DFT results

When In₂Ga₂NSb₃ (space group R3m) is calculated with DFT (PBEsol) (remark: doubtful: it includes the strain energy of another functional's geometry), the formation energy is 0.23 eV per atom.
We ran PET-OMAD-S (machine-learned potential) on β-NiAl (uniaxial [111] strain of +1%) (remark: without LO-TO splitting) and found that its highest optical phonon frequency at Γ is 299 cm⁻¹.
When RuIr (space group P4/mmm) is calculated with DFT (PBEsol) (remark: without LO-TO splitting), the highest optical phonon frequency at Γ is 183 cm⁻¹.
We ran DFT-LDA on Co3NiSi8 (space group C2/m) and found that its density of states N(E) averaged over approximately E_F ± 0.4 eV is 0.266 states/eV per atom.
We ran DFT (PBE) on MnFe₂Co (space group Pmmm) (uniaxial [100] strain of -2.25%, laterally clamped) and found that its mean nearest-neighbour distance is 2.433 Å, its d_min(Mn–first shell) is 2.433 Å and its largest Mn–ligand distance in the first coordination shell is 2.439 Å.
We ran DFT (PBE) on ordered Sn₀.₇₅Ge₀.₂₅O₂ (space group Cmmm) (uniaxial [001] strain of -2%) and found that its harmonic mean of the directional hole effective masses is 1.521 m0, its strain energy is 4.853 meV atom⁻¹ and its stress along the uniaxial loading direction (positive for tension) is -6.585 GPa.
When Pb2TiHfO6 (space group P4/mmm) is calculated with SevenNet-0 (machine-learned potential), the elastic modulus C44 is 74.97 GPa.
When TiSiC₂ (space group P3m1) is calculated with DFT-LDA, the formation energy is -0.15 eV per atom.